Calculated properties

Within rev-vdW-DF2, the reaction Rh(cod)(Cp)* + O* → Rh(cyclo[CCHCHCHCH])(cod)* + OH* on Rh(211) (cod: 1,5-cyclooctadiene) is found to have a C-H separation at the saddle point for the dissociating bond of 1.42 Å, a hydrogen-oxygen distance in the activated complex (bond being formed) of 1.32 Å, an absolute value of the transition-state imaginary frequency, frozen slab of 1641 cm-1, a net QTAIM charge on the adsorbate in the transition state of -0.83 e and a ZPE correction to the forward barrier of -0.16 eV.
Within rev-vdW-DF2, the reaction cyclo[CH2CH2CHCHCH]* → CpH* + H* on Ir(111) is found to have a C-H separation at the saddle point for the dissociating bond of 1.46 Å, an absolute value of the transition-state imaginary frequency, frozen slab of 696 cm-1, a net QTAIM charge on the adsorbate in the transition state of -0.01 e and a ZPE correction to the forward barrier of -0.13 eV.
the reaction of Ru(acac)2* with O* to form Ru(CH3C(O)CHC(CH2)O)(acac)* and OH* on the Ru(10-11) surface (acac: acetylacetonate) was studied in rev-vdW-DF2, where its C-H separation at the saddle point for the dissociating bond equals 1.48 Å, its hydrogen-oxygen distance in the activated complex (bond being formed) equals 1.17 Å, its absolute value of the transition-state imaginary frequency, frozen slab equals 1176 cm-1, its net QTAIM charge on the adsorbate in the transition state equals -1.91 e and its ZPE correction to the forward barrier equals -0.11 eV.
CH3CHCH(a) → CH3CCH(a) + H(a) on NiAl(110)-Al/Ni was studied in rev-vdW-DF2, where its C-H separation at the saddle point for the dissociating bond equals 1.65 Å, its absolute value of the transition-state imaginary frequency, frozen slab equals 741 cm-1, its net QTAIM charge on the adsorbate in the transition state equals -1.26 e and its ZPE correction to the forward barrier equals -0.13 eV.